bond scission in a free CoCl2(NH3) molecule to form CoCl2 and NH3 by CCSD(T)//ωB97X-D3(BJ) (remark: not checked against measurements) → bond dissociation energy at 0 K 1.13 eV
the gas-phase dissociation InMe2I → InMe2 + I by ωB97M-V//ωB97X-D3(BJ) (remark: not checked against measurements) → bond dissociation energy at 0 K 3.13 eV
the gas-phase dissociation CuCl(SMe2) → CuCl + Me2S by CCSD(T)//ωB97X-D3(BJ) (remark: not checked against measurements) → bond dissociation energy at 0 K 1.93 eV
bond scission in a free Mo(O2CH)2 molecule to form Mo(O2CH) and O2CH by ωB97M-V//ωB97X-D3(BJ) (remark: not checked against measurements) → bond dissociation energy at 0 K 5.49 eV
the gas-phase dissociation P(vinyl) → P + C2H3 by CCSD(T)//ωB97X-D3(BJ) (remark: not checked against measurements) → bond dissociation energy at 0 K 3.54 eV
gas-phase dissociation HMe-amd → CH3NCCH3 + NHMe, parent molecule: N,N'-dimethylacetamidine by CCSD(T)//ωB97X-D3(BJ) (remark: not checked against measurements) → bond dissociation energy at 0 K 3.88 eV
gas-phase dissociation MeOCH2CH2OMe → CH3OCH2CH2O + CH3, parent molecule: 1,2-dimethoxyethane by B2GP-PLYP-D3(BJ)//ωB97X-D3(BJ) (remark: not checked against measurements) → bond dissociation energy at 0 K 3.42 eV
bond scission in a free TaCl5(OH2) molecule to form TaCl5 and H2O by ωB97M-V//ωB97X-D3(BJ) (remark: not checked against measurements) → bond dissociation energy at 0 K 0.76 eV
bond scission in a free Pd(O2CH)2 molecule to form Pd(O2CH) and O2CH by ωB97M-V//ωB97X-D3(BJ) (remark: not checked against measurements) → bond dissociation energy at 0 K 3.27 eV
the gas-phase dissociation Rh(hfac)(CO) → Rh(CO) + hfac, hfac: hexafluoroacetylacetonato by ωB97M-V//ωB97X-D3(BJ) (remark: not checked against measurements) → bond dissociation energy at 0 K 3.58 eV
dissociation of ZrH2Cl into ZrHCl and H in the gas phase by CCSD(T)//ωB97X-D3(BJ) (remark: not checked against measurements; a structure keeps a stray imaginary mode) → bond dissociation energy at 0 K 3.17 eV
dissociation of BrNO into NO and Br in the gas phase by ωB97M-V//ωB97X-D3(BJ) (remark: not checked against measurements) → bond dissociation energy at 0 K 0.98 eV
bond scission in a free RhF(CO)2 molecule to form RhF(CO) and CO by CCSD(T)//ωB97X-D3(BJ) (remark: not checked against measurements; a ground state's spin is unsure) → bond dissociation energy at 0 K 1.93 eV
gas-phase dissociation SiF(OMe)3 → SiF(OMe)2 + OCH3 by ωB97M-V//ωB97X-D3(BJ) (remark: not checked against measurements) → bond dissociation energy at 0 K 5.35 eV
dissociation of W(O)H into WO and H in the gas phase by ωB97M-V//ωB97X-D3(BJ) (remark: not checked against measurements; a ground state's spin is unsure) → bond dissociation energy at 0 K 2.67 eV
dissociation of AlFCl2 into AlFCl and Cl in the gas phase by PBE0-D3(BJ)//ωB97X-D3(BJ) (remark: not checked against measurements) → bond dissociation energy at 0 K 4.83 eV